DFT results

Hf6MnP2 (space group P-62m) by PBEsol+DMFT -> largest screened d-shell local moment in the paramagnetic phase 0.524 μB, highest instantaneous on-site magnetic moment of the d electrons 1.975 μB, ratio of the quasiparticle effective mass to the band mass 1.145
BaVN3 (space group Cmcm) by PBEsol+DMFT -> largest screened d-shell local moment in the paramagnetic phase 0.069 μB, highest instantaneous on-site magnetic moment of the d electrons 1.629 μB
LaCrOSe2 (space group C2/m), platinum-on-chromium substitution (12-fold site), site fraction 1/6 by PBEsol+DMFT -> largest screened d-shell local moment in the paramagnetic phase 3.377 μB, highest instantaneous on-site magnetic moment of the d electrons 3.584 μB
Fe (space group P6/mmm), (11-20) surface, 3.8 Å film by PBEsol+DMFT -> largest screened d-shell local moment in the paramagnetic phase 2.160 μB, highest instantaneous on-site magnetic moment of the d electrons 2.572 μB